{"compound": "amorphous SiO2 with 4.1 OH/nm²", "system": "reaction O-H* + O-V(NMe2)3* → (O)2V(NMe2)2* + HNMe2 (later ligand exchange; following O-H* + V(NMe2)4 → O-V(NMe2)3* + HNMe2; the grafted V is bonded to one O of the surface), surface cell area 1.45 nm²", "method": "r²SCAN+rVV10", "remark": "one patch of a glass that a learned potential made", "zero-point correction to the activation barrier [eV]": -0.09, "zero-point correction to the reaction energy (to the separated products) [eV]": -0.01}